crystal	space group	case	theory	remark	result
amorphous In-Ga-Zn oxide (In:Ga:Zn = 2:3:1)	-	Ga atom (bonded to 4 O; 3.30 Å from the defect) at interstitial H (charge -1; as a hydroxyl; nearest metals Ga at 2.3 Å, In at 2.7 Å, In at 2.8 Å, In at 3.1 Å and Ga at 3.2 Å)	HSE06 on r2SCAN geometries	such values missed their lab check; a learned potential made the glass; it may ionize in a larger cell; metals trap two of the electrons, and in HSE06 such forms are almost never as stable as charge +1	nuclear quadrupole coupling constant C_Q of ⁷¹Ga 19.6 MHz
bare TiN(100)	-	one impact of a neutral 50 eV Ar atom, incident at 30° from the normal, on a line that passes 0.06 Å from N at the top and 1.98 Å from Ti 0.2 Å below the top, slab at 0 K, depths below the host's highest atom, negative above it	r2SCAN molecular dynamics	one trajectory, not a mean	projectile dNN (t = 0.8 fs) 4.26 Å; projectile dNN (t = 5 fs) 3.69 Å; projectile dNN (t = 9.2 fs) 3.16 Å; projectile dNN (t = 13.4 fs) 2.67 Å; projectile dNN (t = 17.6 fs) 2.04 Å; projectile dNN (t = 22.1 fs) 1.52 Å
gas-phase oxidative insertion of Rh(Me-amd)(CO)2 into HF to form RhH(Me-amd)F(CO)2	-	Me-amd: N,N'-dimethylacetamidinate	ωB97X-D3(BJ)	-	net charge on the Rh atom in reactant 1 by Hirshfeld partitioning 0.22 e; length of the reacting F–H bond in the second reactant 0.93 Å; Mayer bond order (MBO) of the reactive F–H bond in the second reactant 0.97; Hirshfeld charge at the F center of the second reactant -0.22 e
baddeleyite (zirconium oxide)	-	C_i defect, spin magnetic moments of 1 and 0 μB in charge states +1 and 0, respectively	HISS	one charge is never the lowest (negative U); such values missed their lab check	vertical emission energy for radiative electron capture at charge state +1 0.33 eV; vertical optical ionization energy, electron to the conduction band, initial charge state 0 3.33 eV
polar-oriented Al0.25Ga0.75N with SiO2 overlayers	-	Ga dangling bond (backed by three N) with Si in place of the Ga (charge +1; spin moment 1 μB; 0.8 Å into the Al0.25Ga0.75N from the interface at the metal face (0001) of Al0.25Ga0.75N; nearest its centre are Si at 0.0 Å, N at 1.8 Å and N at 1.8 Å) in a stack	PBEsol on HSE06 geometries	atoms' shifts narrowly missed their lab check; one small model of the interface	defect-induced N 1s XPS binding energy shift in the initial-state approximation, averaged over the 2 atoms forming the lower-valued of 2 sets located 1.8 Å from the center of the defect 1.01 eV; defect-induced N 1s core-level binding energy shift (initial-state approximation, single atom at 1.8 Å from the defect centre, higher-valued of 2 groups there) 1.10 eV; average initial-state Ga 2p BE shift due to the defect for 4 atoms 3.1 Å from its center 0.62 eV; defect-induced initial-state ΔEB(N 1s) for one atom at a distance of 3.1 Å from the defect center 0.45 eV; defect-induced initial-state ΔEB(Al 2p) for one atom at a distance of 3.1 Å from the defect center 0.64 eV; initial-state contribution to the defect-induced Ga 2p binding-energy shift ΔEB of an individual atom 3.2 Å from the defect center (algebraically lower of 2 distinct shifts at that distance) 0.66 eV
amorphous HfO2/amorphous InGaZnO4 heterostructure	-	O atom (bonded to 3 Hf at 2.02 to 2.15 Å; 0.5 Å from the defect's centre; 2.3 Å into the amorphous HfO2 from the interface) at an O vacancy (charge +2; 1.9 Å into the amorphous HfO2 from the interface) in a stack	HSE06 ΔSCF	atoms' shifts narrowly missed their lab check; one small model of the interface; includes a wider rearrangement of the stack; atoms move off their sites; the defect has rebonded away from its first site	O 1s BE shift (reference: mean peak position inside the amorphous HfO2, defect absent) 0.49 eV
triclinic Ge4Se3S	P-1, triclinic	Sb_S defect, atomically ordered alloy	DD-RSH-CAM	a further charge may be stable; this method missed its lab check	upper limit of the stable charge-state range 0.00 e; minimum stable charge q_min -1 e
HfSi2	Cmcm	free-standing 3.16 nm thick (010) film, 21 atomic layers, both faces Si-terminated and cut 2.10 Å above the next Hf layer	DFT-r2SCAN	-	g(EF), electronic density of states per atom at the Fermi level 0.245 states/(eV atom)
Ge-Se bond breaking by H3PO4(aq) in GeSe modeled as a GeH2(OH)-SeGeH3 cluster	-	explicit solvation by 3 extra waters, 1 molar etchant, direct channel, not via an adduct	ωB97M-V/SMD//B3LYP-D4	this method missed its lab check; rough, as its top isn't a saddle	gas-phase electronic contribution to the activation free energy at 25 °C 9.4 kJ/mol; implicit solvation term in ΔG‡ (25 °C) 12.3 kJ/mol; vibrational zero-point term in the activation Gibbs energy at T = 25 °C 2.9 kJ/mol; thermal enthalpy contribution to the Gibbs free energy of activation at 25 °C -2.5 kJ/mol; -TΔS term in the Gibbs free energy barrier at 25 °C 59.2 kJ/mol
c-boron nitride	-	B_N defect, spin magnetic moments of 1 and 0 μB in charge states -1 and -2, respectively	HISS	-	generalized coordinate change ΔQ, charge states -1/-2 0.60 amu^½ Å; max. atomic displacement, -1/-2 0.09 Å
bare GaN(10-10)	-	ordered monolayer of C6H6O (R-OH → RO* + H*, R = phenyl, H* on a surface anion), 3.04 molecules per nm², 1 per cell	r2SCAN+rVV10 on rev-vdW-DF2 geometries	this kind of calculation missed its lab check; such changes were mostly too negative	work function change upon coating (vacuum level shift, no band bending) -0.85 eV
V_Al near the Al0.5Ga0.5N/GaN(0001) interface, with the Al0.5Ga0.5N pseudomorphic	-	1.6 Å from interface 1 toward the Al0.5Ga0.5N interior, Ga-face ((0001)) GaN abutting Al0.5Ga0.5N, 4 N neighbour shell	HISS	one site in one model; a broken-symmetry spin state; the same calculation in HSE06 missed its lab check	U_eff (q = 0) 0.24 eV